Calculated properties

1. Sc$_3$AlO$_6$ [R-3], temperature: 600: Boltzmann equation in PET-MAD, on a structure that the potential relaxed and DFT didn't mean lattice thermal conductivity at 600 K by the Boltzmann equation in a learned potential 7.64 W/(m K), lattice thermal conductivity in its best direction at 600 K by the Boltzmann equation in a learned potential 7.97 W/(m K), lattice thermal conductivity in its worst direction at 600 K by the Boltzmann equation in a learned potential 6.99 W/(m K), ratio of the best direction's lattice thermal conductivity to the worst's at 600 K by the Boltzmann equation in a learned potential 1.14, mean lattice thermal conductivity with one isotope of each element at 600 K by the Boltzmann equation in a learned potential 7.64 W/(m K), mean width of the phonons, as a share of their frequency, at 600 K by the Boltzmann equation in a learned potential 2.80 %